Simulation summary

formula; case; functional; remark; infrared intensity (per cell, field normal to the surface) [km/mol]
amorphous SiO2 with 4.1 OH per nm²; "band of the C-C stretch of CH bonded to two C and Ru (the lower in wavenumber of 2 such; one mode per cell) at the reacting site before the step O-H* + O-Ru(C5H5)* → (O)2Ru* + CpH (earlier: RuCp2 binds at O-H and loses Cp as CpH), 1.5 nm² cell"; r2SCAN+rVV10; "not checked against measurements; one small patch, and a learned potential made the glass"; 0.6